* CsAu3Se2 in P-3m1: DD-r2SCANH with spin-orbit coupling calculated E_gap 2.9 eV
* Li₂ScGaO₄ in I4̄m2: DFT-HSE06 calculated E_gap 5.5 eV
* HgIn₂O₄ in Fd3̄m: r2SCAN+rVV10 calculated density 8.30 g/cc, atomization energy per atom 3.96 eV per atom
* Ba2LuF7 in P-1: DD-r2SCANH with spin-orbit coupling minimum direct energy gap less the fundamental gap with the dielectric-dependent hybrid DD-r²SCANH 0.00 eV
* Cs₂(BF₄)Cl in I4/mcm: DFT-r2SCAN cell volume per atom 26 Å³ per atom
* Li2PbF6 in P321: HSEsol calculated lowest direct bandgap 5.75 eV, calculated energy gap including spin-orbit interaction 5.76 eV, calculated density 5.28 g/cc, E_hull (compound itself excluded from the hull) 40 meV per atom
* RbAuF4 in I4/mcm: DFT-r2SCAN calculated density 5.23 g/cc, E_hull (compound itself excluded from the hull) -100 meV per atom, atomization energy per atom 3.24 eV per atom [lab value: density = 5.25 g/cm³ (KBrF4 type, powder, X-ray density)]
* AgPdF6 in P-1: DFT-r2SCAN shear modulus μ 15 GPa, Young's modulus 40 GPa